DFT results

At the r2SCAN+D3(BJ) level, SbS2 (space group C2) shows a volume of 23.9 Å³ per atom.
At the rev-vdW-DF2 level, SnHgNa2Se4 (space group I-4, #82) shows a volume of 31.5 Å³ per atom.